First-principles data

amorphous InGaZnO4 of low density (4.75 g/cm³), O atom (bonded to 1 In, 1 Ga and 2 Zn at 1.88 to 2.42 Å), defect-free, quenched sample 2
functional: r²SCAN with semicore states
remark: such values missed their lab check; a learned potential made the glass
electric quadrupole coupling constant C_Q of the O-17 nucleus: 2.64 MHz